Computed values

At the hybrid DFT (HSE06) level, monoclinic GdLu3O6 (space group Pm) shows a theoretical least direct gap of 5.34 eV and a theoretical band gap with spin-orbit coupling of 5.24 eV.
According to Boltzmann equation in PET-MAD, on a structure that the potential relaxed and DFT didn't, cubic BeSe (space group F-43m) (temperature: 300) has a mean lattice thermal conductivity at 300 K by the Boltzmann equation in a learned potential of 103.67 W/(m K), a lattice thermal conductivity in its best direction at 300 K by the Boltzmann equation in a learned potential of 103.67 W/(m K), a lattice thermal conductivity in its worst direction at 300 K by the Boltzmann equation in a learned potential of 103.67 W/(m K), a ratio of the best direction's lattice thermal conductivity to the worst's at 300 K by the Boltzmann equation in a learned potential of 1.00, a mean lattice thermal conductivity with one isotope of each element at 300 K by the Boltzmann equation in a learned potential of 242.93 W/(m K) and a mean width of the phonons, as a share of their frequency, at 300 K by the Boltzmann equation in a learned potential of 0.18 %.
At the r2SCAN0 level, monoclinic K2Hf3O6(O2) (space group P21/m) (remark: without LO-TO splitting) shows a highest zone-center phonon frequency of 985 cm⁻¹.
At the DFT (r2SCAN) level, the monoclinic AlHF2 (1 0 -1) surface (space group C2/c) shows a surface energy of 0.47 J/m².
According to r2SCAN+rVV10, tetragonal KLaIn4I8 (space group I-4) has a formation energy of -1.01 eV per atom.
According to r2SCAN+rVV10, Ba5Sn6O15 (space group P-3m1) has a density of 6.45 g/cm³, an energy above competing phases of 67 meV/atom and a cohesive energy of 5.27 eV/atom.
According to HSEsol, trigonal GeSbTe (space group P3m1) has a volume of 27.7 Å³ per atom.
At the Boltzmann equation in r2SCAN+U, with Co's mass set to 27 level, trigonal CuBe2CoO4 (space group P-3m1) (temperature: 300, mass of: Co, mass: 27.0) shows a share of the lattice thermal conductivity that is tunnelling between modes at 300 K by the Boltzmann equation in r2SCAN+U, with one element's mass changed of 0.17 %, a share of the heat-carrying phonons' scattering that is by four-phonon collisions at 300 K by the Boltzmann equation in r2SCAN+U, with one element's mass changed of 5.3 %, a free path beyond which half of the heat is carried at 300 K by the Boltzmann equation in r2SCAN+U, with one element's mass changed of 80.5 nm, a lattice thermal conductivity along a at 300 K by the Boltzmann equation in r2SCAN+U, with one element's mass changed of 161.09 W/(m K), a lattice thermal conductivity along b at 300 K by the Boltzmann equation in r2SCAN+U, with one element's mass changed of 161.09 W/(m K) and a lattice thermal conductivity along c at 300 K by the Boltzmann equation in r2SCAN+U, with one element's mass changed of 62.30 W/(m K).